{"compound": "lithium–xenon neutral-atom pair in isolation", "system": "lowest electronic state found, spin-unrestricted", "method": "scalar-relativistic r²SCAN", "total spin squared ⟨S²⟩ at an interatomic distance of 1.4 Å": 0.75, "total spin squared ⟨S²⟩ at an interatomic distance of 1.5 Å": 0.75, "total spin squared ⟨S²⟩ at an interatomic distance of 1.6 Å": 0.75, "total spin squared ⟨S²⟩ at an interatomic distance of 1.8 Å": 0.75, "total spin squared ⟨S²⟩ at an interatomic distance of 2 Å": 0.75, "total spin squared ⟨S²⟩ at an interatomic distance of 2.2 Å": 0.75}
{"compound": "hydroxylated α-Al2O3(0001) surface (15.3 bridging OH nm⁻²)", "system": "reaction O-SiMe2(NMe2)* + H2O → O-SiMe2(OH)* + HNMe2 (co-reactant's ligand exchange; following O-H* + SiMe2(NMe2)2 → O-SiMe2(NMe2)* + HNMe2; the grafted Si is bonded to one O of the surface), 1.37 nm² cell", "method": "HSE06-D3(BJ)//r²SCAN+rVV10", "remark": "not checked against measurements", "adsorption energy before reaction (negative if bound) [eV]": -0.64, "energy of reaction between isolated reactants and isolated products [eV]": -0.33, "best-site reaction energy including product desorption, from separated reactants to separated products (best of the sites found) [eV]": -0.49, "reaction energy ΔE, separated reactants → adsorbed products (before desorption) [eV]": -0.89, "desorption energy E_des (gaseous product) [eV]": 0.56}